DFT results

- Cu4Rb3Se4 [C2/m]: PBE ρ 4.74 g/cm3, crystal binding energy relative to isolated atoms 3.07 eV/atom, density of states at the Fermi level 0.32 per eV per atom
- GeTe [P63mc]: r2SCAN+rVV10 ρ 5.69 g/cm3, crystal binding energy relative to isolated atoms 3.28 eV/atom, density of states at the Fermi level 0.07 per eV per atom; vs experimental value: GeTe (R3m): cohesive energy = 589 kJ/mol (heats of formation); GeTe (rhombohedral, R3m): density = 6.19 g/cm³